Calculations on Cr on Mg's site in MgO (space group Fm-3m) (charge +1, spin 3/2, about Oh symmetry, nucleus: Cr with 6 O at 2.02 Å, part of the defect and with the most spin) with r2SCAN on HSE06 geometries (remark: transition-metal guests' couplings missed their lab check; the orbital term is left out, and may be large; in a test radical the isotropic part was over 25% off the all-electron value) yield an isotropic component of the chromium-53 hyperfine tensor of 27.4 MHz and a chromium-53 anisotropic hyperfine coupling T (A∥ = a$_{iso}$ + 2T) of 0.00 MHz.